Calculated properties

Nb₃B₂ (100) (P4/mbm), 9.2 Å thick layer; DFT (LDA) (remark: doubtful: it includes the strain energy of another functional's geometry); γ_surf: 3.6 J m-2
TaV (100) (Cmmm), 6.4 Å thick layer; DFT-PBEsol; density of states N(E) averaged over approximately E_F ± 0.2 eV: 1.648 states/eV per atom
hafnium mononitride (112̄0) (P6₃/mmc), 9.4 Å thick layer; DFT-PBEsol; work function Φ: 4.1 eV; vs experimental value: HfN (Fm-3m): work function = 3.7 eV
barium zinc fluoride (010) (Cmc2₁), 21.8 Å thick layer; DFT-PBEsol; electron affinity (EA): 2.6 eV
CaMgTe₂ (112̄0) (P3m1), 11.8 Å thick layer; LAK; electron affinity (EA): 2.5 eV
AgZn₃ (P6̄m2); DFT-PBE; volume: 16 Å³/atom
HfZr₄C₂N₃ (Cm), neutral Hᵢ, 30-atom simulation cell, with respect to the elemental phases; r²SCAN+rVV10; E_f: 1.3 eV
Zn₂SnSiO₆ (R3); rigid-ion Morse (force field); volume: 10 Å³/atom
yttrium hexaboride (Pm3̄m), Hf_Y, sublattice concentration 1/8; r²SCAN+rVV10; density of states N(E) averaged over approximately E_F ± 0.4 eV: 0.119 states/eV per atom
Mn3ZnN (Pm-3m); DFT (LDA); computed bandgap energy: 0.0 eV
KRbAu2 (Fm-3m), Ba substituting for Rb, 25% Ba; DFT-r2SCAN; computed energy of the lowest unoccupied state relative to the highest occupied state: 0.000 eV
Co₃Fe₂Ni (110) (Pmm2), 8.1 Å thick layer; MEAM (force field); γ_surf: 2.0 J m-2
B2 CaTl, neutral Hᵢ, 32-atom supercell; DFT-r2SCAN; density of states N(E) averaged over approximately E_F ± 0.4 eV: 0.440 states/eV per atom
InGa₃Al₂N₆ (Cm); DFT-r2SCAN; lattice parameter a: 11.85 Å; b: 3.208 Å; cell length c: 7.644 Å
zinc-blende gallium antimonide (F4̄3m); PET-MAD-S 1.6+D3(BJ) (machine-learned potential); volume: 28 Å³/atom
antifluorite magnesium silicide; DFT-HSE06; computed largest E_g near the Fermi energy: 0.577 eV; computed energy of the lowest unoccupied state relative to the highest occupied state: 0.577 eV; vs experimental value: band gap = 0.78 eV (antifluorite)